Computed values

Compound & Space group & System & Method & Remark & Result \\
\hline
3C-carborundum & - & tungsten substituting for silicon, 1×10^20 uncharged defects per cm³, each with 2 unpaired electrons & r2SCAN + T-matrix and Boltzmann transport & this method missed its lab check; leaves out scattering by the defect's spin or reorientation & mean phonon-defect scattering rate from the force-constant change alone (2 THz) 0.088 ns⁻¹; mean phonon-defect scattering rate from the force-constant change alone (3 THz) 0.49 ns⁻¹; mean phonon-defect scattering rate from the force-constant change alone (4 THz) 1.9 ns⁻¹; mean phonon-defect scattering rate from the force-constant change alone (6 THz) 38 ns⁻¹; mean phonon-defect scattering rate from the force-constant change alone (8 THz) 140 ns⁻¹; mean phonon-defect scattering rate from the force-constant change alone (12 THz) 51 ns⁻¹ \\
Ti$_2$CN & I4$_1$/amd & zinc substituting for nitrogen, ordered alloy & PBEsol on r2SCAN geometries & not checked against measurements & solution energy (against bulk Zn and N2) 6.33 eV \\
short-circuited metal-insulator-metal stack (metal: Pt(111), insulator: wurtzite Al$_{0.67}$Sc$_{0.33}$N(0001)) & - & 8 cation planes thick, ordered alloy with zigzag chains of the rarer cation, fcc Pt strained to fit the film, abrupt single-domain model, polarized from bottom to top, with one added H atom in the layer of cation plane 6 from the bottom, one per 55 Å², neutral cell & PBEsol with a finer k-mesh on r2SCAN+rVV10 geometries & not checked against measurements & formation energy of the added H (relative to H2 at 0 K, uncorrected) 0.30 eV \\
the reaction WCl6* → WCl5* + Cl* on Si-terminated tetragonal WSi2(112) precovered with 18.5 W per nm² & - & 1.24 nm² cell & harmonic transition-state theory on RPBE//rev-vdW-DF2 & the layer is metastable; only an estimate, as no saddle converged & log10 of the reaction probability per collision from the gas (300 °C) 0.0 \\
clean (110) facet of NiAl & - & ordered monolayer of the thiol C7H8S (R-SH → RS* + ½ H2, R = benzyl), grafting density 3.46 molecules/nm², 2 per simulation cell & BEEF-vdW on rev-vdW-DF2 geometries & this kind of calculation missed its lab check; such changes were mostly too negative & change in work function on coating -0.92 eV \\
HfO$_2$($\bar{1}$11) (monoclinic, fluorinated, 18.3 F/nm²) & - & one impact of a neutral 25 eV He atom, θ = 0°, impact point 0.1 Å from the uppermost Hf atom, impact parameter 0.54 Å to an F at +1.8 Å and 0.10 Å to an Hf at 0 Å relative to the top, T$_s$ = 0 K, depth positive below the highest host atom, negative above & r2SCAN molecular dynamics & one trajectory, not a mean & kinetic energy of the slab (at 89.2 fs) 2.89 eV \\
alpha-quartz SiO$_2$(0001) bearing 9.7 geminal silanol groups per square nanometer & - & O atom (in a molecule with no bond to the surface; bonded to C; accepting 2 H bonds from O) of intact adsorbed acetic acid, coverage 0.70 × 10¹⁴ cm⁻² & r2SCAN+rVV10 & - & bond length O-C 1.23 Å; shortest hydrogen-bond length from H to its acceptor (accepted from O) 1.70 Å; height above the adsorbate-free surface's top heavy atom 1.4 Å \\
wurtzite gallium mononitride & - & nitrogen vacancy defect paired with tin substituting for gallium, charge +1, spin 1/2, about C1 symmetry, nucleus: Ga with 4 N at 1.94 to 1.96 Å, 5.18 Å from the atom with the most spin & DD-PBE0 on HSE06 geometries & - & quadrupole coupling eQVzz/h of ⁶⁹Ga 7.88 MHz; net spin on the atom (in its Voronoi cell) 0.008 electrons \\
amorphous In-Ga-Zn oxide (In:Ga:Zn = 1:2:1) & - & Ga atom (bonded to 4 O; 3.28 Å from the defect) at interstitial H (charge -1; as a hydroxyl; nearest metals In at 2.7 Å, In at 2.9 Å, Ga at 3.1 Å, Ga at 3.2 Å and In at 3.2 Å) & LAK on r2SCAN geometries & such values missed their lab check; a learned potential made the glass; metals trap two of the electrons, and in HSE06 such forms are almost never as stable as charge +1; includes a lasting rearrangement of the glass & quadrupole coupling C_Q of ⁷¹Ga 5.2 MHz \\
Ge atom dissolved interstitially in amorphous Ta$_3$N$_5$ & - & charge state +4, averaged over cells & r2SCAN & not checked against measurements; a learned potential made the glass; a lower path may be missing & barrier to migrate 10 Å from its lowest site 4.81 eV \\
the reaction Ir(PF3)* → Ir* + PF3* on Si-terminated IrSi(011) (axes b < a < c) precovered with 16.5 Si per nm² & - & 1.57 nm² cell & harmonic transition-state theory on rev-vdW-DF2 & this method missed its lab check on clean surfaces' barriers; the surface itself rearranges; the layer rearranges into a higher form than its reference, and a lower one may exist; only an estimate, as no saddle converged & log10 of the forward rate constant in s⁻¹ (200 °C) 1.0; log10 of the forward rate constant in s⁻¹ (300 °C) 3.3; log10 of the forward rate constant in s⁻¹ (400 °C) 4.8 \\
dangling bond on a C atom bonded to three C, near the interface of SiO$_2$ on diamond(111) & - & 0.7 Å into the diamond from interface 1, total charge 0, reaction: C• + HF → C-F + H & r2SCAN+rVV10 & one path at one site in one model; not checked against measurements & forward barrier 2.96 eV; reverse barrier 0.83 eV; reaction energy (final less initial state) 2.13 eV \\
perovskite SrHfO$_3$ with 1 In_Hf and 1 Nb_Hf substitutions in 8 formula units & - & lowest-energy arrangement among those sampled, no residual stress, space group P$\bar{1}$, pseudocubic axes a ≤ b ≤ c, single domain, 0 K, constant-strain conditions & PBEsol & not checked against measurements & permittivity between fields of ±1 MV/cm (along a) 38.9; polarization induced by 1 MV/cm (along a) 3.36 μC/cm²; energy density stored at 1 MV/cm (along a) 1.66 J/cm³ \\
gaseous In(SiH3) & - & name: (silyl)indium & binary-encounter-Bethe (BEB) theory on Hartree-Fock orbitals with an ωB97M-V threshold & this method missed its lab check & peak total electron-impact ionization cross section 9.62 Å² \\
Si$_{0.5}$Ge$_{0.5}$(100)-(2×1) slab with every dimer atom bonded to a single Cl & - & etch step (*Ge)2(*GeCl)SiCl + Cl(g) → (*Ge)2SiCl2 + *GeCl• (Cl• breaking the Si-Ge dimer bond, from the Si side), site with one Si atom initially bonded to one Cl (2.04 Å) and three Ge (2.38, 2.39, 2.46 Å), 1.22 nm² surface cell & rev-vdW-DF2//r2SCAN+rVV10 & r2SCAN+rVV10 missed its lab check on barriers; its electronic state is in doubt; one random arrangement of the alloy; semilocal DFT tends to lower or remove radicals' barriers; without the halogen atom's spin-orbit coupling & transition-state energy (relative to the separated reactants) -1.74 eV \\
ruthenium monosilicide (RuSi) & Pm$\bar{3}$m & pulled along [100] under a steady isostatic pressure of 8 GPa, otherwise free to deform, stress and strain zeroed after pressurization & r2SCAN & - & lowest phonon frequency (over a small supercell's wavevectors without the translations, negative if imaginary, at 7.5% tensile strain) 2.09 THz; lowest phonon frequency (over a small supercell's wavevectors without the translations, negative if imaginary, at 8.8% tensile strain) 0.76 THz \\
amorphous InGaZnO$_4$ quenched at 3 K/ps & - & random atom, defects: none & HSE06 ΔSCF on r2SCAN geometries & not checked against measurements; a learned potential made the glass & core-level O 1s binding-energy shift (relative to its element's mean in the defect-free film, mean over the 7 sites where it's bonded to 1 In and 2 Ga) 0.19 eV; core-level O 1s binding-energy shift (relative to its element's mean in the defect-free film, mean over the 8 sites where it's bonded to 1 In, 1 Ga and 1 Zn) -0.16 eV; core-level O 1s binding-energy shift (relative to its element's mean in the defect-free film, mean over the 3 sites where it's bonded to 1 In and 3 Zn) -0.10 eV; core-level Zn 2p binding-energy shift (relative to its element's mean in the defect-free film, mean over 16 sites) 0.02 eV; core-level Zn 2p binding-energy shift (relative to its element's mean in the defect-free film, lowest of 16 sites) -0.60 eV \\
transition state of the gas-phase protolysis WH2Cp2 + CH3C(O)OH → WH(CH3C(O)O)Cp2 + H2 & - & singlet PES & ωB97X-D3(BJ) & - & magnitude of the imaginary frequency 531 cm-1; W-H distance (additional bond between the two reactants) 2.41 Å; W-H Mayer bond order (additional bond between the two reactants) 0.16; total Hirshfeld charge on the first reactant's atoms 0.53 e \\
gaseous AlPhCl2 & - & name: dichloro(phenyl)aluminium & G0W0@ωB97X-D3(BJ)//ωB97X-D3(BJ) & - & binding energy of occupied level 1 (counted from the highest, with levels of like energy grouped) 9.6 eV \\
aqueous Ta-O scission with HF as the etching species (TaO(OH)$_2$-OTaO(OH)$_2$ cluster for Ta$_2$O$_5$) & - & explicit solvation by 4 further H2O, 1 mol dm⁻³ etchant, mechanism in which the metal first coordinates the new ligand & PBE0-D3(BJ)/SMD//B3LYP-D4 & this method missed its lab check; the vibrations don't confirm a saddle; includes the metal's uptake of water; the metal may hold too few waters; forms with a further bridge, which can be much lower, were left out & Gibbs energy of the third transition state relative to the separated reactants (Ta-O breaks, 25 °C) -46.8 kJ/mol \\
monoclinic As2Se3 & P21/c & Pd on As's site, on the 4e site with 3 Se neighbours at a mean 2.42 Å & DD-RSH-CAM & - & distance from the Pd atom to its nearest neighbour, Se (charge +1) 2.42 Å; displacement of the Pd atom from the lattice site (charge +1) 0.51 Å; distance from the Pd atom to its nearest neighbour, Se (charge 0) 2.43 Å; displacement of the Pd atom from the lattice site (charge 0) 0.46 Å; distance from the Pd atom to its nearest neighbour, Se (charge -1) 2.43 Å; displacement of the Pd atom from the lattice site (charge -1) 0.38 Å \\
amorphous In-Zn oxide (In:Zn = 2:1) & - & In atom (bonded to 5 O at 2.07 to 2.20 Å), defect-free, quenched sample 4 & LAK on r2SCAN geometries & such values missed their lab check, which had only other elements; a learned potential made the glass & quadrupole coupling C_Q of ¹¹⁵In 185 MHz \\
V_O+H complex in a-InTaO with In:Ta = 5:1 & - & - & r2SCAN & a learned potential made the glass; not checked against measurements; the RPA puts such levels lower in energy; single trapped electrons weren't searched, and may be lower in hybrids; at some sites another trap is over 1 eV lower & standard deviation over sites of the transition level (+1/-1) 0.18 eV; standard deviation over sites of the transition level (+1/-1, after any downhill hop at each charge) 0.29 eV \\
transition state for the gas-phase silylation reaction ReCl$_5$ + Si$_2$H$_6$ → Re(SiH$_3$)Cl$_4$ + SiH$_3$Cl & - & reaction path with spin multiplicity 3 & ωB97X-V & - & Re-Cl distance (breaking bond) 2.53 Å; Re-Cl Mayer bond order (breaking bond) 0.55; Si-Si distance (breaking bond) 2.34 Å; Si-Si Mayer bond order (breaking bond) 0.78; Re-Si distance (forming bond) 2.73 Å; Re-Si Mayer bond order (forming bond) 0.52 \\